Calculated properties

Compound & Symmetry & Method & Cell volume per atom [A^3/atom] \\
\hline
SrSnSe$_{2}$ & Cm & DFT (PBEsol) & 28 \\
Cd$_{3}$ZnS$_{4}$ & P$\bar{4}$3m & r2SCAN meta-GGA & 24 \\
Au$_{4}$Sn$_{3}$ & I4/mmm & r2SCAN meta-GGA & 22 \\
MnAu$_{5}$ & Cmmm & DFT (PBEsol) & 17 \\